Compound; Symmetry; System; Theory; Remark; Specific surface energy [J m⁻²]
Sr4GeAs4; P-43n; (100) surface; r2SCAN+rVV10; may be polar; 0.65
Mg4TeSe2S; P-4m2; (113) surface; r2SCAN+rVV10; -; 0.70
NbNiB3(131) surface; #63; spin-paired calculation; PBEsol; -; 2.17
Hf2ZrN4(100) surface; #62; -; r2SCAN; -; 1.65
Ca2LaGeN(100) surface; #123; -; r2SCAN; -; 0.96
Sc2GaTe(010) surface; #63; -; PBEsol; -; 0.27
Ga2S3; R-3m; (01-18) surface; r2SCAN+rVV10; perhaps lowered by a distortion; 0.32
Ag2BeSnS4(213) surface; #121; -; r2SCAN; may be polar; 0.53
antiperovskite Nd3InN; Pm-3m; (100) surface; r2SCAN; -; 1.04
Ba4Ag4Ge2Te9(110) surface; #55; -; r2SCAN; -; 0.38
YZr4N4(001) surface; #87; -; r2SCAN; -; 1.52
half-Heusler ZrCoBi(100) surface; -; spin-paired calculation; r2SCAN; -; 1.71